Calculated properties

PBE0-D3(BJ)//ωB97X-D3(BJ) gives the gas-phase ligand exchange IrF6 + Al(CH3)3 → Ir(CH3)F5 + Al(CH3)2F (remark: not checked against measurements; strong spin-orbit coupling is left out) a transition-state enthalpy at 298 K (relative to the separated reactants, quartet path, step 2 of 2) of -164.4 kJ/mol.